Relaxed structures from a DFT study of As on Ga's site near the interface of HfO2 on GaAs(110)

They can include metastable forms and reference structures, such as a clean host or a free molecule. Learned potentials proposed many of the starting structures, and made any amorphous part.

A periodic cell (As49Ga47H4Hf39O78, charge -4), relaxed in r2SCAN:
217
Lattice="11.3358 0 0 0 12.0234 0 -0.0142 0.5917 27.5038" pbc="T T T"
As 7.066 0.158 0.051
Ga 8.196 2.316 0.149
As 0.749 0.65 0.271
As 6.89 4.421 0.312
Ga 2.716 2.253 0.531
As 1.319 4.34 0.514
As 1.32 8.476 0.54
Ga 8.722 10.418 0.471
Ga 8.476 6.237 0.646
As 7.337 8.388 0.696
Ga 2.686 6.349 0.753
Ga 5.832 0.123 2.259
As 9.752 2.349 2.3
As 4.303 10.238 2.256
As 4.321 2.156 2.421
Ga 5.637 4.248 2.419
Ga 11.266 0.415 2.514
Ga 11.301 4.22 2.509
As 4.379 6.345 2.493
As 10.007 6.303 2.541
Ga 0.043 8.368 2.611
Ga 5.771 8.401 2.624
As 9.985 10.359 2.563
Ga 3.046 10.29 4.327
As 1.516 0.248 4.39
As 7.136 0.257 4.377
Ga 2.961 2.224 4.442
Ga 8.506 2.281 4.396
As 1.518 4.228 4.422
As 7.096 4.277 4.43
Ga 8.577 6.241 4.525
Ga 2.91 6.268 4.466
As 1.547 8.304 4.52
Ga 8.557 10.3 4.537
As 7.212 8.252 4.564
Ga 0.117 0.232 6.401
Ga 5.763 0.217 6.392
As 10.011 2.235 6.364
Ga 0.127 4.216 6.432
As 4.326 10.255 6.434
As 4.35 2.225 6.46
Ga 5.738 4.25 6.464
As 10.045 6.219 6.482
As 4.328 6.251 6.488
Ga 0.118 8.244 6.51
Ga 5.752 8.258 6.507
As 10.035 10.249 6.496
As 1.511 0.205 8.408
As 7.217 0.187 8.363
Ga 8.614 2.212 8.392
As 1.554 4.214 8.415
As 7.187 4.213 8.443
Ga 2.936 10.232 8.448
Ga 2.945 2.191 8.464
Ga 2.962 6.221 8.528
Ga 8.622 6.21 8.48
As 1.529 8.21 8.521
As 7.198 8.214 8.483
Ga 8.641 10.205 8.522
As 4.371 2.162 10.446
As 10.069 2.2 10.36
Ga 0.159 4.192 10.407
As 4.346 10.2 10.437
Ga 0.128 12.198 10.434
Ga 5.806 12.194 10.354
Ga 5.77 4.168 10.46
As 4.378 6.196 10.546
As 10.019 6.171 10.487
Ga 5.778 8.22 10.479
As 10.071 10.166 10.53
Ga 0.139 8.155 10.558
As 7.399 12.192 12.211
Ga 8.739 2.23 12.413
As 1.615 4.133 12.361
Ga 8.457 6.186 12.409
Ga 2.873 10.206 12.43
As 1.477 12.18 12.431
Ga 2.995 2.056 12.497
As 7.165 4.121 12.464
As 7.141 8.237 12.486
As 1.548 8.101 12.589
Ga 8.71 10.148 12.609
Ga 3.028 6.123 12.657
Ga 5.849 12.06 13.992
Ga 0.034 4.335 14.2
As 10.373 2.063 14.274
As 9.739 6.138 14.447
Ga 11.2 8.137 14.435
As 4.256 10.21 14.39
As 4.395 1.986 14.514
Ga 5.71 4.107 14.488
Ga 5.706 8.205 14.504
As 4.358 6.142 14.747
As 10.09 10.25 14.661
Ga 0.737 11.941 14.904
H 9.311 2.23 15.358
O 1.206 5.066 15.423
O 6.919 11.651 15.46
H 6.636 8.425 15.735
O 6.966 4.086 15.949
O 0.367 7.98 16.357
Hf 4.119 11.953 16.565
Hf 8.262 5.592 16.736
O 10.994 0.802 16.835
Hf 1.467 6.238 16.875
O 8.594 7.914 17.217
O 5.754 1.152 17.298
Hf 10.163 9.112 17.284
Hf 7.101 11.567 17.349
O 8.896 3.8 17.372
O 6.47 6.279 17.41
O 2.959 1.24 17.486
Hf 6.836 2.832 17.62
O 3.168 7.485 17.595
O 5.263 10.511 17.602
O 2.663 10.769 17.555
Hf 10.264 2.353 17.816
O 5.009 3.749 17.837
O 2.807 4.928 17.784
O 8.862 10.645 17.845
O 8.395 1.307 17.917
O 0.095 5.464 18.034
Hf 4.572 5.937 18
Hf 1.132 12.226 18.031
O 0.998 2.482 18.299
Hf 3.128 3.02 18.434
Hf 3.642 9.296 18.456
O 0.003 10.427 18.624
O 8.642 5.968 18.74
Hf 7.343 7.572 18.922
O 10.605 7.933 19.031
O 5.21 7.73 19.19
O 10.73 0.962 19.346
O 7.077 11.757 19.509
Hf 9.154 11.767 19.6
O 7.069 3.22 19.681
Hf 10.458 5.936 19.653
O 10.357 3.489 19.78
O 2.083 9.075 19.83
O 7.609 9.25 19.925
O 1.866 0.633 20.01
O 4.281 2.096 20.045
O 4.895 5.186 19.956
O 2.21 3.725 20.113
O 4.162 10.36 20.206
Hf 0.085 9.192 20.326
Hf 0.665 2.371 20.501
Hf 6.221 10.457 20.73
O 7.153 6.785 20.808
O 8.761 1.259 21.046
Hf 5.453 3.412 20.968
Hf 8.69 3.39 20.98
O 10.028 10.607 21.038
O 0.572 6.317 21.067
O 9.291 5.306 21.224
Hf 3.41 0.516 21.272
Hf 5.178 6.737 21.27
O 3.197 7.008 21.274
Hf 2.198 5.146 21.573
O 9.976 8.031 21.646
O 5.351 12.106 21.646
Hf 3.065 9.114 21.711
O 5.249 8.771 21.821
O 0.058 1.267 22.136
O 0.831 3.679 22.166
O 4.065 4.307 22.25
O 7.145 4.322 22.157
O 1.073 8.875 22.19
O 7.527 10.927 22.354
O 2.885 1.855 22.571
Hf 8.075 6.272 22.582
O 5.861 2.317 22.738
Hf 9.126 9.576 22.708
O 3.028 10.977 22.671
Hf 9.563 0.839 22.913
O 9.266 2.99 22.897
Hf 0.108 7.218 23.028
O 5.811 6.458 23.185
O 7.628 8.284 23.269
O 1.736 5.902 23.391
Hf 6.178 12.291 23.433
O 9.911 6.009 23.588
O 3.528 8.355 23.666
Hf 0.812 2.404 23.793
O 10.007 11.095 23.79
Hf 5.659 8.613 23.92
Hf 4.159 3.043 23.969
Hf 7.549 3.185 24.045
O 7.834 1.144 24.11
O 10.135 8.546 24.146
O 5.47 10.585 24.181
O 7.749 5.335 24.506
O 1.612 12.547 24.531
O 4.556 0.984 24.586
O 10.586 1.416 24.649
Hf 3.311 11.456 24.699
O 2.346 3.208 24.826
O 3.943 5.021 24.809
O 5.862 3.519 25.049
O 0.107 4.209 24.962
O 0.93 9.778 25.083
Hf 5.764 5.669 25.215
O 0.709 7.148 25.173
Hf 1.951 5.226 25.298
Hf 9.753 5.138 25.387
Hf 2.507 8.441 25.388
Hf 0.015 11.676 25.439
O 5.764 7.592 25.583
O 8.771 3.417 25.823
O 3.698 9.865 25.859
Hf 10.7 8.58 26.019
O 3.066 6.782 26.377
O 9.665 6.831 26.577
O 10.006 10.436 26.587
H 3.691 2.687 26.835
H 6.367 8.964 27.045
As 2.192 11.409 27.437

A periodic cell (As49Ga47H4Hf39O78, charge -3, net moment 1 μB), relaxed in r2SCAN:
217
Lattice="11.3358 0 0 0 12.0234 0 -0.0142 0.5917 27.5038" pbc="T T T"
As 7.052 0.131 0.042
As 0.72 0.794 0.202
Ga 8.191 2.288 0.164
As 6.882 4.391 0.323
Ga 2.707 2.294 0.505
As 1.245 4.291 0.489
Ga 8.724 10.397 0.474
Ga 8.459 6.226 0.632
As 1.383 8.371 0.597
As 7.313 8.378 0.706
Ga 2.572 6.268 0.788
Ga 5.764 0.085 2.23
As 4.215 10.207 2.24
As 9.721 2.301 2.309
As 4.27 2.13 2.421
Ga 5.592 4.22 2.421
Ga 11.268 0.378 2.455
Ga 11.245 4.193 2.496
As 4.32 6.294 2.489
As 9.938 6.263 2.564
Ga 0.018 8.283 2.564
Ga 5.694 8.367 2.606
As 9.993 10.315 2.554
Ga 2.972 10.264 4.322
As 1.455 0.23 4.415
As 7.07 0.225 4.366
Ga 2.897 2.204 4.439
Ga 8.445 2.244 4.382
As 1.458 4.213 4.421
As 7.035 4.239 4.443
Ga 2.859 6.249 4.46
Ga 8.491 6.216 4.52
As 1.482 8.273 4.52
Ga 8.514 10.281 4.495
As 7.145 8.242 4.556
Ga 0.043 0.226 6.432
Ga 5.692 0.203 6.379
As 9.937 2.224 6.369
Ga 0.047 4.212 6.413
As 4.244 10.252 6.447
As 4.275 2.209 6.476
Ga 5.662 4.232 6.46
As 4.269 6.245 6.493
As 9.957 6.213 6.485
Ga 0.038 8.233 6.49
Ga 5.681 8.263 6.495
As 9.962 10.243 6.492
As 7.122 0.194 8.383
Ga 8.528 2.214 8.372
As 1.477 4.219 8.404
As 1.419 0.214 8.497
Ga 2.863 2.193 8.475
As 7.096 4.212 8.46
Ga 2.875 6.234 8.502
Ga 8.522 6.22 8.467
As 1.446 8.221 8.511
As 7.106 8.237 8.497
Ga 2.85 10.244 8.457
Ga 8.56 10.223 8.499
As 9.985 2.224 10.357
Ga 0.077 4.219 10.38
Ga 5.692 12.21 10.36
As 4.254 2.175 10.495
Ga 5.645 4.2 10.451
As 4.273 6.232 10.534
As 9.941 6.193 10.468
Ga 0.064 8.166 10.535
Ga 5.665 8.258 10.476
As 4.209 10.239 10.489
As 10.004 10.185 10.522
Ga 0.038 12.23 10.55
As 7.284 12.2 12.237
Ga 8.513 2.289 12.275
As 1.537 4.181 12.343
Ga 8.4 6.223 12.376
As 7.041 4.202 12.452
As 7.042 8.244 12.477
Ga 8.587 10.139 12.516
Ga 2.745 10.22 12.508
Ga 2.927 2.14 12.596
As 1.46 8.123 12.584
Ga 2.988 6.156 12.664
As 1.372 12.244 12.658
Ga 5.68 12.109 13.966
As 10.034 2.337 14.222
Ga 0.003 4.497 14.164
As 9.677 6.232 14.427
Ga 11.185 8.186 14.443
As 4.165 10.229 14.419
Ga 5.706 4.155 14.542
Ga 5.658 8.247 14.526
As 4.341 2.07 14.588
As 9.801 10.187 14.695
Ga 11.132 12.222 14.662
As 4.315 6.181 14.759
H 8.986 2.418 15.309
O 1.194 5.072 15.416
O 6.505 11.661 15.603
H 6.604 8.48 15.744
O 7.036 4.1 15.953
O 0.398 8.002 16.328
O 0.083 0.691 16.53
Hf 4.365 11.892 16.654
Hf 8.328 5.606 16.759
Hf 1.552 6.233 16.867
O 8.65 7.88 17.226
O 9.063 3.801 17.322
O 6.521 6.274 17.41
Hf 10.24 9.052 17.366
Hf 7.242 11.591 17.403
O 3.063 1.155 17.475
O 5.845 1.17 17.473
O 2.745 10.717 17.498
Hf 6.919 2.844 17.628
O 3.21 7.464 17.637
O 8.507 1.299 17.673
Hf 10.378 2.305 17.697
O 2.878 4.895 17.728
O 5.078 3.75 17.819
O 5.373 10.482 17.772
O 8.996 10.656 17.844
O 0.189 5.486 18.032
Hf 4.635 5.918 18.022
Hf 1.283 12.135 18.093
O 1.068 2.421 18.228
Hf 3.208 2.98 18.4
Hf 3.707 9.255 18.521
O 0.115 10.351 18.654
O 8.691 5.935 18.752
Hf 7.388 7.558 18.95
O 10.78 0.871 19.144
O 10.622 7.9 19.056
O 5.271 7.743 19.194
O 7.214 11.766 19.488
O 7.16 3.183 19.659
O 10.404 3.412 19.686
Hf 10.524 5.896 19.654
Hf 9.275 11.67 19.686
O 5 5.194 19.937
O 2.161 9.047 19.875
O 7.7 9.269 19.875
O 1.919 0.618 20.01
O 4.332 2.098 20.016
O 2.253 3.72 20.054
O 4.206 10.356 20.247
Hf 0.178 9.095 20.393
Hf 0.722 2.369 20.467
Hf 6.284 10.444 20.707
O 7.225 6.796 20.827
O 8.902 1.223 21.001
Hf 5.52 3.396 20.954
Hf 8.769 3.364 20.976
O 0.649 6.367 21.02
O 10.165 10.546 21.082
O 9.393 5.262 21.226
Hf 3.477 0.492 21.295
Hf 5.24 6.708 21.317
O 3.275 7 21.296
Hf 2.243 5.153 21.546
O 5.436 12.108 21.605
O 10.033 7.998 21.693
O 5.329 8.763 21.837
Hf 3.142 9.118 21.795
O 0.103 1.273 22.085
O 0.858 3.678 22.095
O 7.22 4.322 22.129
O 4.135 4.334 22.196
O 1.146 8.851 22.238
O 7.613 10.912 22.294
O 2.949 1.884 22.526
Hf 8.154 6.261 22.601
O 5.921 2.323 22.699
O 3.107 10.993 22.686
Hf 9.2 9.545 22.769
Hf 9.628 0.818 22.934
O 9.314 2.965 22.882
Hf 0.173 7.202 23.094
O 5.887 6.446 23.205
O 7.698 8.266 23.305
O 1.773 5.851 23.366
Hf 6.231 12.279 23.421
O 9.97 5.986 23.608
O 3.586 8.366 23.731
Hf 0.854 2.412 23.763
O 10.054 11.087 23.816
Hf 4.21 3.059 23.935
Hf 5.718 8.61 23.954
O 7.881 1.133 24.088
Hf 7.609 3.184 24.05
O 10.226 8.531 24.19
O 5.603 10.578 24.203
O 1.616 12.535 24.42
O 4.627 1.013 24.542
O 7.806 5.322 24.514
O 10.636 1.421 24.63
O 2.399 3.203 24.784
O 3.995 5.028 24.775
Hf 3.342 11.533 24.785
O 0.157 4.198 24.936
O 5.909 3.511 25.023
Hf 5.809 5.654 25.242
O 0.796 7.137 25.172
O 0.993 9.787 25.161
Hf 2.009 5.234 25.304
Hf 9.813 5.115 25.422
Hf 2.579 8.479 25.516
Hf 0.094 11.693 25.484
O 5.805 7.577 25.605
O 8.807 3.4 25.831
O 3.776 9.924 25.894
Hf 10.775 8.577 26.1
O 3.106 6.741 26.409
O 9.69 6.826 26.587
O 10.056 10.426 26.616
H 3.719 2.84 26.833
H 6.351 8.985 27.052
As 2.32 11.687 27.36

A periodic cell (As49Ga47H4Hf39O78, charge -2), relaxed in r2SCAN:
217
Lattice="11.3358 0 0 0 12.0234 0 -0.0142 0.5917 27.5038" pbc="T T T"
As 7.046 0.136 0.045
Ga 8.166 2.308 0.139
As 6.854 4.4 0.303
As 1.258 0.102 0.425
As 1.368 3.929 0.421
Ga 2.865 1.981 0.456
Ga 8.692 10.382 0.526
As 0.872 7.493 0.63
Ga 8.51 6.152 0.7
As 7.314 8.346 0.684
Ga 2.653 5.925 0.753
As 2.464 10.059 1.103
As 9.778 2.327 2.219
Ga 5.914 0.298 2.269
Ga 11.276 0.408 2.439
As 4.309 2.18 2.45
Ga 5.629 4.253 2.428
Ga 11.238 4.27 2.403
Ga 0.669 9.01 2.448
As 4.302 6.308 2.484
As 10.036 6.388 2.549
Ga 5.687 8.366 2.54
As 4.368 10.432 2.644
As 10.01 10.366 2.566
Ga 8.514 2.245 4.332
As 7.155 0.213 4.403
As 1.448 4.234 4.373
As 7.037 4.198 4.448
Ga 8.512 6.145 4.401
As 1.431 0.281 4.457
Ga 2.899 2.237 4.458
Ga 2.86 6.255 4.476
As 7.127 8.213 4.513
Ga 8.544 10.223 4.513
As 1.548 8.317 4.587
Ga 2.94 10.346 4.625
Ga 5.742 0.248 6.409
As 9.947 2.263 6.363
Ga 0.053 4.256 6.385
As 9.93 6.234 6.439
Ga 0.032 0.264 6.466
As 4.277 2.215 6.49
Ga 5.673 4.221 6.466
As 4.287 6.242 6.492
Ga 0.016 8.241 6.493
Ga 5.709 8.249 6.494
As 9.97 10.258 6.509
As 4.335 10.282 6.595
As 7.155 0.222 8.405
Ga 8.544 2.246 8.375
As 1.477 4.233 8.385
As 1.417 0.221 8.518
Ga 2.856 2.201 8.481
As 7.105 4.231 8.461
Ga 2.882 6.24 8.5
Ga 8.543 6.23 8.452
As 1.451 8.224 8.503
As 7.122 8.24 8.498
Ga 8.563 10.231 8.511
Ga 2.847 10.252 8.524
As 9.997 2.242 10.359
Ga 0.088 4.235 10.37
Ga 5.647 4.214 10.445
Ga 5.694 12.227 10.364
As 4.255 2.189 10.495
As 4.274 6.243 10.535
As 9.949 6.202 10.461
Ga 0.07 8.173 10.528
Ga 5.668 8.264 10.473
As 4.219 10.249 10.529
As 10.01 10.192 10.527
Ga 0.035 12.241 10.562
As 7.286 12.211 12.237
Ga 8.512 2.302 12.268
As 1.543 4.193 12.335
As 7.042 4.214 12.443
Ga 8.404 6.231 12.366
As 7.043 8.249 12.476
Ga 8.581 10.146 12.509
Ga 2.745 10.227 12.528
Ga 2.926 2.152 12.592
As 1.464 8.131 12.578
Ga 2.99 6.166 12.666
As 1.377 12.253 12.66
Ga 5.671 12.117 13.955
As 10.034 2.349 14.216
Ga 0.006 4.507 14.151
As 9.679 6.24 14.419
Ga 11.182 8.198 14.423
As 4.165 10.233 14.433
Ga 5.703 4.164 14.523
Ga 5.665 8.255 14.527
As 4.339 2.079 14.585
Ga 11.129 12.231 14.639
As 9.799 10.197 14.686
As 4.321 6.189 14.764
H 8.989 2.42 15.308
O 1.199 5.08 15.404
O 6.497 11.678 15.597
H 6.606 8.495 15.748
O 7.029 4.112 15.942
O 0.399 8.017 16.314
O 0.066 0.702 16.517
Hf 4.361 11.91 16.642
Hf 8.324 5.61 16.736
Hf 1.538 6.25 16.848
O 8.648 7.9 17.205
O 9.051 3.812 17.318
Hf 10.235 9.067 17.335
O 6.517 6.286 17.403
Hf 7.236 11.608 17.389
O 3.056 1.171 17.469
O 5.835 1.182 17.473
O 2.729 10.733 17.487
Hf 6.906 2.857 17.61
O 3.206 7.477 17.622
O 8.5 1.311 17.658
Hf 10.369 2.318 17.669
O 2.858 4.912 17.73
O 5.064 3.765 17.812
O 5.368 10.498 17.775
O 8.985 10.664 17.829
O 0.172 5.494 18.007
Hf 4.621 5.93 17.994
Hf 1.271 12.159 18.066
O 1.055 2.439 18.207
Hf 3.184 3.002 18.381
Hf 3.693 9.274 18.497
O 8.69 5.955 18.731
O 0.092 10.38 18.652
Hf 7.393 7.574 18.914
O 10.63 7.915 19.031
O 10.773 0.894 19.132
O 5.262 7.75 19.19
O 7.223 11.788 19.484
O 7.145 3.194 19.642
Hf 10.523 5.915 19.632
O 10.401 3.429 19.679
Hf 9.284 11.672 19.653
O 4.944 5.2 19.942
O 2.152 9.037 19.864
O 7.689 9.281 19.863
O 1.896 0.643 19.989
O 4.318 2.115 20.014
O 2.228 3.707 20.051
O 4.185 10.378 20.221
Hf 0.164 9.117 20.368
Hf 0.697 2.371 20.463
Hf 6.265 10.461 20.662
O 7.228 6.809 20.794
Hf 5.514 3.418 20.949
Hf 8.755 3.383 20.942
O 8.918 1.238 20.988
O 0.652 6.354 21.004
O 10.156 10.571 21.082
Hf 3.486 0.522 21.215
O 9.381 5.272 21.2
Hf 5.247 6.749 21.262
O 3.271 7.005 21.351
Hf 2.243 5.142 21.541
O 5.427 12.116 21.586
O 10.021 8.007 21.652
O 5.289 8.784 21.819
Hf 3.112 9.094 21.782
O 0.141 1.258 22.124
O 0.885 3.65 22.116
O 7.2 4.338 22.093
O 4.097 4.263 22.209
O 1.12 8.873 22.224
O 7.592 10.908 22.279
O 2.944 1.785 22.6
Hf 8.148 6.271 22.567
O 3.036 11.008 22.57
O 5.95 2.317 22.686
Hf 9.181 9.535 22.733
Hf 9.641 0.862 22.895
O 9.307 2.981 22.858
Hf 0.178 7.211 23.071
O 5.848 6.472 23.17
O 1.756 5.846 23.346
O 7.682 8.271 23.269
Hf 6.272 12.277 23.379
O 9.963 6.004 23.571
Hf 0.887 2.427 23.803
O 3.522 8.526 23.834
O 10.019 11.113 23.816
Hf 5.679 8.606 23.915
Hf 4.215 3.046 23.951
Hf 7.579 3.183 24.012
O 7.904 1.136 24.076
O 10.223 8.55 24.146
O 5.532 10.587 24.141
O 4.681 1.012 24.526
O 7.783 5.317 24.461
Hf 3.388 11.532 24.514
O 10.651 1.433 24.653
O 1.652 12.497 24.709
O 2.418 3.22 24.817
O 3.999 5.042 24.77
O 0.161 4.205 24.896
O 5.906 3.526 25.014
O 0.834 7.226 25.12
Hf 5.807 5.676 25.226
Hf 2.029 5.289 25.287
O 0.904 9.87 25.322
Hf 9.776 5.085 25.357
Hf 11.26 11.646 25.439
O 5.772 7.606 25.581
Hf 2.506 8.615 25.719
O 8.774 3.381 25.796
O 3.567 10.244 25.933
Hf 10.669 8.536 26.098
O 3.126 6.786 26.391
O 9.586 6.757 26.495
O 9.971 10.422 26.619
H 3.898 2.513 26.799
H 6.381 9.016 27.008

A periodic cell (As49Ga47H4Hf39O78, charge -1, net moment 1 μB), relaxed in r2SCAN:
217
Lattice="11.3358 0 0 0 12.0234 0 -0.0142 0.5917 27.5038" pbc="T T T"
As 7.066 0.095 0.036
Ga 8.214 2.257 0.121
As 1.275 0.172 0.242
As 6.895 4.358 0.294
As 1.21 4.097 0.433
Ga 2.773 2.22 0.458
Ga 8.722 10.364 0.498
Ga 8.493 6.156 0.645
As 1.349 8.193 0.696
As 7.345 8.316 0.675
Ga 2.499 6.087 0.819
As 9.85 2.121 2.2
Ga 5.839 0.109 2.257
As 4.272 10.209 2.328
Ga 0.088 0.164 2.41
As 4.295 2.095 2.416
Ga 5.637 4.165 2.415
Ga 11.276 4.071 2.497
As 4.287 6.191 2.473
Ga 5.672 8.237 2.515
As 9.935 6.124 2.583
Ga 11.299 8.153 2.625
As 9.994 10.212 2.562
Ga 8.535 2.134 4.305
As 1.465 0.179 4.448
As 7.101 0.158 4.38
Ga 2.926 2.145 4.445
As 1.473 4.139 4.419
As 7.084 4.127 4.414
Ga 2.897 10.196 4.378
Ga 8.47 6.139 4.52
Ga 2.87 6.177 4.48
As 1.466 8.184 4.537
As 7.109 8.177 4.5
Ga 8.512 10.199 4.5
As 9.943 2.168 6.347
Ga 5.697 0.152 6.386
Ga 0.043 4.16 6.406
Ga 5.695 4.151 6.442
As 4.259 10.189 6.436
Ga 0.031 0.17 6.452
As 4.284 2.151 6.479
As 4.293 6.168 6.485
As 9.946 6.161 6.476
Ga 0.03 8.173 6.515
Ga 5.684 8.194 6.48
As 9.956 10.181 6.491
Ga 8.526 2.171 8.358
As 1.472 4.178 8.394
As 7.125 12.172 8.379
Ga 2.856 2.153 8.474
As 7.1 4.167 8.454
Ga 2.882 6.182 8.496
Ga 8.521 6.175 8.467
As 1.456 8.172 8.51
As 7.106 8.191 8.48
Ga 2.849 10.2 8.452
Ga 8.556 10.176 8.502
As 1.419 12.192 8.495
As 9.985 2.196 10.341
Ga 0.074 4.192 10.375
Ga 5.64 4.17 10.443
Ga 5.686 12.183 10.353
As 4.249 2.147 10.49
As 4.272 6.202 10.528
As 9.942 6.167 10.462
Ga 0.066 8.136 10.532
Ga 5.66 8.229 10.461
As 4.209 10.211 10.48
As 10.006 10.154 10.515
Ga 0.034 12.201 10.547
As 7.284 12.184 12.222
Ga 8.506 2.275 12.258
As 1.531 4.169 12.342
As 7.039 4.191 12.441
Ga 8.395 6.213 12.367
As 7.035 8.23 12.463
Ga 8.58 10.123 12.503
Ga 2.748 10.207 12.505
Ga 2.918 2.129 12.589
As 1.461 8.114 12.579
As 1.373 12.229 12.648
Ga 2.981 6.145 12.658
Ga 5.676 12.107 13.947
As 10.025 2.34 14.21
Ga -0.005 4.501 14.158
As 9.676 6.243 14.418
Ga 11.18 8.2 14.427
As 4.161 10.231 14.423
Ga 5.701 4.167 14.526
Ga 5.659 8.252 14.516
As 4.347 2.071 14.574
Ga 11.128 12.227 14.637
As 9.794 10.194 14.687
As 4.309 6.189 14.757
H 8.971 2.398 15.296
O 1.17 5.072 15.426
O 6.494 11.689 15.602
H 6.61 8.482 15.731
O 7.03 4.14 15.951
O 0.4 8.034 16.326
O 0.079 0.724 16.518
Hf 4.368 11.939 16.632
Hf 8.332 5.637 16.745
Hf 1.558 6.27 16.836
O 8.661 7.902 17.22
O 9.074 3.842 17.305
Hf 10.237 9.08 17.348
O 6.528 6.317 17.424
Hf 7.24 11.634 17.392
O 3.073 1.204 17.469
O 5.849 1.212 17.47
O 2.732 10.764 17.491
Hf 6.921 2.885 17.612
O 3.226 7.505 17.633
O 8.519 1.337 17.669
Hf 10.385 2.346 17.651
O 2.884 4.938 17.712
O 5.086 3.8 17.838
O 5.373 10.53 17.784
O 8.991 10.686 17.816
O 0.218 5.551 18.044
Hf 4.636 5.963 18.007
Hf 1.29 12.198 18.068
O 1.073 2.484 18.202
Hf 3.201 3.038 18.382
Hf 3.701 9.305 18.496
O 0.072 10.426 18.69
O 8.703 5.962 18.758
Hf 7.408 7.583 18.942
O 10.799 0.946 19.135
O 10.612 7.952 19.069
O 5.275 7.783 19.23
O 7.253 11.81 19.491
O 7.166 3.243 19.645
Hf 9.322 11.701 19.629
O 10.413 3.481 19.677
Hf 10.54 5.944 19.651
O 2.151 9.082 19.877
O 7.702 9.301 19.858
O 1.928 0.693 19.983
O 4.34 2.169 20.017
O 2.246 3.778 20.048
O 4.948 5.261 19.958
O 4.209 10.36 20.225
Hf 0.72 2.43 20.445
Hf 0.164 9.153 20.393
Hf 6.278 10.483 20.646
O 7.244 6.861 20.848
Hf 8.775 3.418 20.939
Hf 5.533 3.473 20.94
O 8.919 1.269 20.977
O 0.666 6.428 21.032
O 10.131 10.601 21.102
Hf 3.485 0.613 21.244
O 9.412 5.307 21.243
Hf 5.249 6.792 21.293
O 3.283 7.082 21.456
Hf 2.237 5.19 21.56
O 5.426 12.125 21.578
O 10.028 8.045 21.718
Hf 3.123 9.187 21.772
O 5.289 8.831 21.897
O 0.136 1.305 22.079
O 0.858 3.726 22.106
O 7.216 4.373 22.112
O 4.117 4.334 22.206
O 1.135 8.931 22.247
O 7.532 10.862 22.327
O 2.861 1.936 22.523
O 3.039 11.094 22.546
Hf 8.179 6.29 22.599
O 5.933 2.348 22.668
Hf 9.191 9.578 22.776
Hf 9.645 0.913 22.878
O 9.308 3.01 22.86
Hf 0.198 7.277 23.108
O 5.869 6.52 23.205
O 1.763 5.901 23.386
O 7.731 8.287 23.378
Hf 6.242 12.289 23.38
O 9.986 6.071 23.643
Hf 0.922 2.427 23.748
O 10.015 11.161 23.806
Hf 4.207 3.07 23.912
Hf 5.769 8.67 23.945
O 7.885 1.159 24.045
Hf 7.584 3.206 24.011
O 3.526 8.87 23.98
O 10.283 8.633 24.218
O 5.543 10.632 24.309
O 4.557 0.977 24.37
O 7.8 5.338 24.495
O 10.685 1.466 24.617
Hf 3.385 11.39 24.579
O 1.674 12.471 24.557
O 3.997 5.064 24.749
O 2.423 3.224 24.816
O 0.173 4.228 24.898
O 5.894 3.533 25.001
Hf 5.8 5.691 25.214
O 0.884 7.282 25.185
Hf 2.032 5.265 25.294
O 1.027 9.921 25.316
Hf 9.813 5.093 25.4
Hf 11.311 11.667 25.372
O 5.661 7.626 25.588
O 8.8 3.378 25.787
Hf 2.554 8.547 25.779
Hf 10.761 8.566 26.15
O 3.102 6.727 26.441
O 3.538 10.258 26.35
O 9.725 6.798 26.58
O 10.039 10.439 26.612
H 3.837 2.872 26.83
H 6.442 8.886 26.974
As 3.498 11.868 27.381
